Calculated properties

Calculations on In$_4$Na$_4$As$_3$P (P1) with r²SCAN (remark: doubtful) yield a conduction-band effective mass of 0.13 mₑ.

With r2SCAN-L, we obtain for Ga$_3$AlAg$_4$Te$_8$ (P1) (remark: doubtful: it includes the strain energy of another functional's geometry) a ΔH$_f$ of -0.30 eV/atom.

With GGA-PBEsol, we obtain for Mn substituting for Ni (site 1 of 5) in NbCrNi14 (P4/mmm) (1 in 28) a lattice parameter a of 4.984 angstrom, a c-axis lattice parameter of 6.998 angstrom, an average of the 12 shortest interatomic distances from the doping site of 2.500 angstrom and a per-atom volume change ΔV/V$_0$ of 0.622 %.

Calculations on AgC$_6$F$_5$ ((pentafluorophenyl)silver(I)) (Cmcm) with ωB97X yield a computed widest gap in the density of states around E$_F$ of 8.900 eV and a computed HOMO-LUMO gap of 8.900 eV.

Calculations on Cr3Fe2Ir4 (Immm) with r²SCAN (remark: not the ground state; doubtful) yield an incompressibility of 223 GPa.

Calculations on a (100)-oriented Y$_4$CS$_3$ surface (I4/mmm) (t$_{film}$ = 8.1 Å) with r2SCAN+D3(BJ) yield a work function Φ of 2.34 eV.

With GGA-PBEsol, we obtain for Zn$_3$MgS$_2$Te$_2$ (Pm) an incompressibility of 55 GPa.

With r²SCAN, we obtain for a (100) thin film of AlCo$_2$Ti (about 9 Å thick, orientation given in the ordered crystal's axes, with gallium in place of the outermost aluminum) (remark: doubtful) a spin polarization near the Fermi level of -34.32 % and a largest single-site spin moment (m$_{max}$) of 1.403 Bohr magnetons.

Calculations on AgPt$_2$Mo (P4/mmm) with r²SCAN yield a lattice parameter a of 2.798 angstrom and a c-axis lattice parameter of 8.006 angstrom.

Calculations on a (100)-oriented AgScSrTe$_3$ surface (P2$_1$/m) (t$_{film}$ = 16.2 Å) with HISS+SOC yield an E$_{vac}$ − E$_{VBM}$ of 5.73 eV.

With GGA-PBEsol, we obtain for a neutral B interstitial in Hf3GaN2 (P63/mmc) (48-atom cell, from the pure elements) a formation energy of 0.31 eV.

With GGA-PBEsol, we obtain for a (001) thin film of CaO$_2$ (calcium dioxide) (t ≈ 14 Å, outermost Ca atoms replaced with Ba) (remark: doubtful) an E$_{vac}$ − E$_{VBM}$ of 1.32 eV.

With HSE03, we obtain for a (10$\bar{1}$1)-oriented Pd$_3$Rh$_2$ surface (R$\bar{3}$m) (t$_{film}$ = 9.4 Å) (remark: doubtful: it includes the strain energy of another functional's geometry) a surface energy σ of 1.82 J/m^2.

Calculations on Li2AgI3 (Cmc21) with HSE06@PBE yield a computed band gap E$_g$ of 4.19 eV.

Calculations on the H$_{i}^{0}$ defect in Ga$_2$ZnLa$_2$ (C2/m) (30-atom simulation cell, with respect to the elemental phases) with GGA-PBEsol yield a formation energy of -0.94 eV.

Calculations on the Mg$_{Cd}^{0}$ defect in ordered Mg$_{0.5}$Cd$_{0.5}$Te (C2/m) (48-atom simulation cell, with respect to the elemental phases) with r2SCAN+SOC (remark: doubtful: it includes the strain energy of another functional's geometry) yield a formation energy of -1.19 eV.

Calculations on CrBa$_2$F$_6$ (Cmce) with HSE yield a net magnetic moment μ of 0.44 Bohr magnetons per atom.

Calculations on NiNb (P4/nmm) with GGA-PBEsol yield a mean atomic volume of 14.1 Å3/atom.

Calculations on a (001)-oriented Mn$_2$Ge surface (I4/mmm) (t$_{film}$ = 12.3 Å) with DFT-LDA yield a net magnetic moment μ of 2.13 Bohr magnetons per atom.

Calculations on a neutral Si interstitial in Ca2Pt3NiSi4 (P-4m2) (30-atom cell) with r2SCAN+SOC yield a N(E) within ~0.4 eV of E$_F$ of 0.381 states/eV per atom.

With GGA-PBEsol, we obtain for the (101) surface of NiCu4Al5 (P4/mmm) (5.8 Å film) a surface energy σ of 1.73 J/m^2.

With DFT-LDA, we obtain for the N$_{C}$ defect in Ge$_6$Si$_3$C (I$\bar{4}$m2) (1 out of 5) a N(E) within ~0.4 eV of E$_F$ of 0.101 states/eV per atom.

With r²SCAN, we obtain for the V$_{Ti}^{0}$ defect in TiGeO$_4$ (Pmc2$_1$) (24-atom host supercell) a total spin moment per cell of 2 Bohr magnetons and a largest single-site spin moment (m$_{max}$) of 0.736 Bohr magnetons.

With r²SCAN, we obtain for a vanadium dopant on a nickel site (site 1 of 2) in T′-La-438 (1 out of 6) (remark: doubtful: two programs disagree under PBEsol) a largest single-site spin moment (m$_{max}$) of 1.688 Bohr magnetons.